Simulation summary

PET-OMAD-S (machine-learned potential) gives GaSbNP (No. 156) a B0 of 69 GPa. PET-OMat-S (machine-learned potential) predicts that Eu₂Fe₄AsP₃ (No. 38) has a B0 of 82 GPa.